TS-1 of Si-Si bond breaking by the HF2⁻ anion in the silicon model cluster Si(OH)3-SiH(SiH3)2 in aqueous solution, 3 further explicit waters, etchant at 1 mol/L, associative path; at this point: Si-F forms
functional: ωB97M-V/SMD//B3LYP-D4
Si-Si Wiberg bond order (bond to the leaving group): 0.88
intrinsic atomic orbital charge on the central Si: 1.56 e
intrinsic atomic orbital charge on the leaving Si: -0.06 e
Si-F Wiberg bond order (forming bond): 0.16

first transition state in the aqueous cleavage of the Si-Si bond of SiH3-SiH3 (a cluster model of silicon) by F⁻, no further explicit waters, etchant at 1 mol/L, associative path; at this point: Si-F forms
functional: ωB97M-V/SMD//B3LYP-D4
Si-Si Wiberg bond order (bond to the leaving group): 1.01
intrinsic atomic orbital charge on the central Si: 0.39 e
intrinsic atomic orbital charge on the leaving Si: 0.39 e

the first transition state in the aqueous oxidation of the Si-Si bond of SiH3-SiH3 (a cluster model of silicon) by H2O2, 2 further explicit waters, etchant at 1 mol/L, multistep oxidation; at this point: Si-O forms
functional: ωB97M-V/SMD//B3LYP-D4
Si-Si Wiberg bond order (bond to the leaving group): 1
intrinsic atomic orbital charge on the central Si: 0.37 e
intrinsic atomic orbital charge on the leaving Si: 0.45 e

first transition state in the aqueous oxidation of the Si-Si bond of SiF3-Si(SiH3)2GeH3 (a cluster model of SiGe) by H2O2, 3 further explicit waters, etchant at 1 mol/L, multistep oxidation; at this point: Si-O forms and H transfer
functional: ωB97M-V/SMD//B3LYP-D4
Si-Si Wiberg bond order (bond to the leaving group): 0.86
intrinsic atomic orbital charge on the central Si: 1.67 e
intrinsic atomic orbital charge on the leaving Si: -0.23 e
Si-O Wiberg bond order (forming bond): 0.41